First-principles data

formula; space group; system; functional; remark; result
ZrInSb2; Amm2; neutral In-on-Zr antisite, 24-atom cell; GGA-PBEsol; -; density of states N(E) averaged over approximately EF ± 0.4 eV 0.449 states/eV per atom
orthorhombic YB₂C; Pbam; (010) slab, d_slab = 6.8 Å; MS-PBEl; doubtful: it includes the strain energy of another functional's geometry; surface energy γ 2.30 J m⁻²
VMoMnFeAl; R3m; (11-20) surface, 8.1 Å film; HSE06; -; density of states N(E) averaged over approximately EF ± 0.2 eV 0.549 states/eV per atom
InGa4AlSb6; Pm; Ge substituting for Al, 1 in 4; PBEsol+D3(BJ); doubtful: it includes the strain energy of another functional's geometry; ΔE_sub 0.75 eV
tetragonal CaY₂AlO; P4/mmm; -; SevenNet-0 (machine-learned potential); -; "elastic tensor component C44 32.77 GPa; Poisson's ratio from the Hill-averaged bulk and shear moduli 0.305; polycrystalline longitudinal elastic wave velocity vl 5.757 km s⁻¹; polycrystalline transverse sound velocity 3.047 km s⁻¹; Debye temperature from elastic constants 364.5 K"
monoclinic Mg₂Zn₃Se₂Te₃; Cm; In(Zn) (site 1 of 3), 1 in every 9 substituted; GGA-PBEsol; -; ΔE_sub 1.20 eV
hexagonal V₄GaC₃; P6₃/mmc; B(C) (site 1 of 2), 16.7% B doping; r2SCAN+D3(BJ); -; density of states N(E) averaged over approximately EF ± 0.4 eV 0.394 states/eV per atom
hexagonal Na₆FeS₄; P6₃mc; Bi(Fe), 1 in every 4 substituted; GGA-PBEsol; -; "density of states N(E) averaged over approximately EF ± 0.4 eV 0.268 states/eV per atom; spin polarisation of the electronic states near the Fermi level -85.46 %; total magnetic moment per cell 11.02 μB; max. atomic spin moment ms 3.028 μB"